According to scalar-relativistic r²SCAN, an isolated pair of neutral N and Mg atoms (lowest electronic state found, head-on collision, by centre-of-mass energy) (remark: not checked against measurements) has a r_min at 1000 eV of 0.2883 Å and a r_min at 3000 eV of 0.1601 Å.

According to scalar-relativistic CCSD(T), an isolated neutral Ti–Pb atom pair (lowest state found, impact parameter b = 0, vs. Ecm) (remark: not checked against measurements) has a r_min at 300 eV of 0.895 Å, a r_min at 1000 eV of 0.652 Å and a r_min at 3000 eV of 0.464 Å.

At the scalar-relativistic CCSD(T) level, an isolated neutral Mg–Te atom pair (lowest state found, impact parameter b = 0, vs. Ecm) (remark: not checked against measurements) shows a r_min at 1000 eV of 0.532 Å.

At the scalar-relativistic MP2 level, an isolated neutral Al–Tl atom pair (lowest state found, impact parameter b = 0, vs. Ecm) (remark: not checked against measurements) shows a r_min at 300 eV of 0.823 Å.

At the scalar-relativistic ωB97M-V level, an isolated neutral O–Hf atom pair (lowest state found, impact parameter b = 0, vs. Ecm) (remark: not checked against measurements) shows a r_min at 300 eV of 0.672 Å, a r_min at 1000 eV of 0.4735 Å and a r_min at 3000 eV of 0.322 Å.

According to scalar-relativistic MP2, an isolated neutral Cs–Au atom pair (lowest state found, impact parameter b = 0, vs. Ecm) (remark: not checked against measurements; less sure, as one determinant describes the pair poorly) has a r_min at 1000 eV of 0.781 Å.

At the scalar-relativistic LDA level, an isolated neutral As–Au atom pair (lowest state found, impact parameter b = 0, vs. Ecm) (remark: not checked against measurements) shows a r_min at 1000 eV of 0.683 Å and a r_min at 3000 eV of 0.505 Å.

According to scalar-relativistic CCSD(T), an isolated neutral H–Ca atom pair (lowest state found, impact parameter b = 0, vs. Ecm) (remark: not checked against measurements) has a r_min at 1 eV of 1.353 Å, a r_min at 3 eV of 1.213 Å, a r_min at 10 eV of 0.949 Å, a r_min at 30 eV of 0.678 Å, a r_min at 100 eV of 0.4446 Å and a r_min at 300 eV of 0.2724 Å.

At the scalar-relativistic LDA level, an isolated neutral Sn–Re atom pair (lowest state found, impact parameter b = 0, vs. Ecm) (remark: not checked against measurements; lacks spin-orbit coupling, which matters here) shows a r_min at 1 eV of 1.939 Å, a r_min at 3 eV of 1.873 Å, a r_min at 10 eV of 1.724 Å, a r_min at 30 eV of 1.513 Å and a r_min at 100 eV of 1.237 Å.

According to scalar-relativistic MP2, an isolated neutral B–Br atom pair (lowest state found, impact parameter b = 0, vs. Ecm) (remark: not checked against measurements) has a r_min at 1 eV of 1.368 Å, a r_min at 3 eV of 1.318 Å, a r_min at 10 eV of 1.200 Å, a r_min at 30 eV of 1.027 Å, a r_min at 100 eV of 0.779 Å and a r_min at 300 eV of 0.551 Å.

According to scalar-relativistic CCSD(T), an isolated neutral Mn–Os atom pair (lowest state found, impact parameter b = 0, vs. Ecm) (remark: not checked against measurements; lacks spin-orbit coupling, which matters here; less sure, as one determinant describes the pair poorly) has a r_min at 3 eV of 1.657 Å and a r_min at 10 eV of 1.465 Å.

At the scalar-relativistic r²SCAN level, an isolated pair of neutral He and Na atoms (lowest electronic state found, head-on collision, by centre-of-mass energy) (remark: not checked against measurements) shows a r_min at 1000 eV of 0.1461 Å and a r_min at 3000 eV of 0.0699 Å.

At the scalar-relativistic ωB97M-V level, an isolated neutral Y–Sb atom pair (lowest state found, impact parameter b = 0, vs. Ecm) (remark: not checked against measurements) shows a r_min at 1000 eV of 0.699 Å and a r_min at 3000 eV of 0.4929 Å.

At the scalar-relativistic PBE0 level, an isolated neutral C–Ga atom pair (lowest state found, impact parameter b = 0, vs. Ecm) (remark: not checked against measurements) shows a r_min at 1 eV of 1.441 Å, a r_min at 3 eV of 1.360 Å, a r_min at 10 eV of 1.200 Å, a r_min at 30 eV of 0.993 Å, a r_min at 100 eV of 0.738 Å and a r_min at 300 eV of 0.541 Å.

According to scalar-relativistic PBE0, an isolated neutral F–Sn atom pair (lowest state found, impact parameter b = 0, vs. Ecm) (remark: not checked against measurements) has a r_min at 1000 eV of 0.4829 Å and a r_min at 3000 eV of 0.3149 Å.

At the scalar-relativistic LDA level, an isolated neutral Ga–Hg atom pair (lowest state found, impact parameter b = 0, vs. Ecm) (remark: not checked against measurements) shows a r_min at 1 eV of 2.033 Å, a r_min at 3 eV of 1.881 Å, a r_min at 10 eV of 1.655 Å, a r_min at 30 eV of 1.420 Å, a r_min at 100 eV of 1.155 Å and a r_min at 300 eV of 0.916 Å.

At the scalar-relativistic Hartree-Fock level, an isolated neutral He–Al atom pair (lowest state found, impact parameter b = 0, vs. Ecm) (remark: not checked against measurements) shows a r_min at 1000 eV of 0.1589 Å and a r_min at 3000 eV of 0.0784 Å.

At the scalar-relativistic r²SCAN level, an isolated neutral Te–Pt atom pair (lowest state found, impact parameter b = 0, vs. Ecm) (remark: not checked against measurements; lacks spin-orbit coupling, which matters here) shows a r_min at 1 eV of 1.879 Å, a r_min at 3 eV of 1.824 Å, a r_min at 10 eV of 1.694 Å, a r_min at 30 eV of 1.512 Å and a r_min at 100 eV of 1.265 Å.

At the scalar-relativistic PBE0 level, an isolated neutral Ti–Os atom pair (lowest state found, impact parameter b = 0, vs. Ecm) (remark: not checked against measurements) shows a r_min at 300 eV of 0.841 Å, a r_min at 1000 eV of 0.628 Å and a r_min at 3000 eV of 0.4496 Å.

At the scalar-relativistic Hartree-Fock level, an isolated pair of neutral F and Ca atoms (lowest electronic state found, head-on collision, by centre-of-mass energy) (remark: not checked against measurements) shows a r_min at 1000 eV of 0.3725 Å and a r_min at 3000 eV of 0.228 Å.

According to scalar-relativistic MP2, an isolated pair of neutral P and Cl atoms (lowest electronic state found, head-on collision, by centre-of-mass energy) (remark: not checked against measurements) has a r_min at 1000 eV of 0.4284 Å and a r_min at 3000 eV of 0.2632 Å.

At the scalar-relativistic MP2 level, an isolated neutral Cs–W atom pair (lowest state found, impact parameter b = 0, vs. Ecm) (remark: not checked against measurements) shows a r_min at 300 eV of 1.018 Å.

According to scalar-relativistic ωB97M-V, an isolated pair of neutral Ca and Se atoms (lowest electronic state found, head-on collision, by centre-of-mass energy) (remark: not checked against measurements) has a r_min at 1 eV of 1.883 Å, a r_min at 3 eV of 1.798 Å, a r_min at 10 eV of 1.610 Å, a r_min at 30 eV of 1.344 Å, a r_min at 100 eV of 1.045 Å and a r_min at 300 eV of 0.780 Å.

According to scalar-relativistic MP2, an isolated pair of neutral Mn and Fe atoms (lowest electronic state found, head-on collision, by centre-of-mass energy) (remark: not checked against measurements; less sure, as one determinant describes the pair poorly; far from CCSD(T), as second order isn't enough) has a r_min at 3 eV of 1.302 Å.

At the scalar-relativistic PBE0 level, an isolated pair of neutral Zr atoms (lowest electronic state found, head-on collision, by centre-of-mass energy) (remark: not checked against measurements) shows a r_min at 1000 eV of 0.652 Å and a r_min at 3000 eV of 0.4659 Å.

According to scalar-relativistic MP2, an isolated neutral Ti–Tc atom pair (lowest state found, impact parameter b = 0, vs. Ecm) (remark: not checked against measurements; far from CCSD(T), as second order isn't enough) has a r_min at 30 eV of 1.188 Å.

According to scalar-relativistic PBE0, an isolated neutral Li–Be atom pair (lowest state found, impact parameter b = 0, vs. Ecm) (remark: not checked against measurements) has a r_min at 1 eV of 1.709 Å, a r_min at 3 eV of 1.411 Å, a r_min at 10 eV of 0.944 Å, a r_min at 30 eV of 0.625 Å, a r_min at 100 eV of 0.3981 Å and a r_min at 300 eV of 0.2311 Å.

At the scalar-relativistic r²SCAN level, an isolated neutral C–Mg atom pair (lowest state found, impact parameter b = 0, vs. Ecm) (remark: not checked against measurements) shows a r_min at 1000 eV of 0.2703 Å and a r_min at 3000 eV of 0.1469 Å.

At the scalar-relativistic Hartree-Fock level, an isolated neutral N–Ba atom pair (lowest state found, impact parameter b = 0, vs. Ecm) (remark: not checked against measurements) shows a r_min at 3000 eV of 0.2968 Å.

According to scalar-relativistic PBE0, an isolated neutral Ca–Kr atom pair (lowest state found, impact parameter b = 0, vs. Ecm) (remark: not checked against measurements) has a r_min at 1 eV of 2.506 Å, a r_min at 3 eV of 2.135 Å, a r_min at 10 eV of 1.773 Å, a r_min at 30 eV of 1.443 Å, a r_min at 100 eV of 1.088 Å and a r_min at 300 eV of 0.807 Å.

At the scalar-relativistic Hartree-Fock level, an isolated neutral Se–Ir atom pair (lowest state found, impact parameter b = 0, vs. Ecm) (remark: not checked against measurements; lacks spin-orbit coupling, which matters here) shows a r_min at 1 eV of 1.877 Å, a r_min at 3 eV of 1.794 Å, a r_min at 10 eV of 1.625 Å, a r_min at 30 eV of 1.414 Å and a r_min at 100 eV of 1.160 Å.

At the scalar-relativistic LDA level, an isolated pair of neutral Rh and Cs atoms (lowest electronic state found, head-on collision, by centre-of-mass energy) (remark: not checked against measurements) shows a r_min at 1000 eV of 0.719 Å and a r_min at 3000 eV of 0.520 Å.